crystal & space group & system & functional & computed band gap E$_g$ [eV] & measured \\
\hline
RhAg$_7$ intermetallic & #225 & - & vdW-DF2 & 0.0 & - \\
As1 Bi2 P1 Sc4 & #74 & ordered C2/m structure with 46% unlike-atom pairs & r2SCAN & 0.0 & - \\
Sr5Ge3O8 & I4mm & - & HSE06 & 2.4 & - \\
lead tin sulfide (PbSnS$_2$) & #38 & - & TASK & 1.3 & PbSnS2 (Pnma): optical gap 1.05 eV \\